Simulation summary

[r²SCAN+U] NiNb2O6 (nickel niobium oxide) (P-1, triclinic): net moment = 0.22 μB/atom
[r2SCAN] GdNi2Si2 (gadolinium nickel silicide) (I4/mmm, tetragonal): net moment = 0.00 μB/atom
[r²SCAN+U] K3Ac2PuO6 (potassium actinium plutonium oxide) (C2/m, monoclinic): net moment = 0.00 μB/atom
[r2SCAN] Sc7Cl10 (scandium chloride) (C2/m, monoclinic): net moment = 0.03 μB/atom
[r²SCAN+rVV10] C7H15B10CoS2 (P-1, triclinic): net moment = 0.03 μB/atom
[r2SCAN] CuPdZr2F11 (copper palladium zirconium fluoride) (C2/m, monoclinic): net moment = 0.13 μB/atom
[r2SCAN] CaScMg2 (P4/mmm): net moment = 0.07 μB/atom
[r²SCAN+U] RbCaCeBr6 (P-31c): net moment = 0.11 μB/atom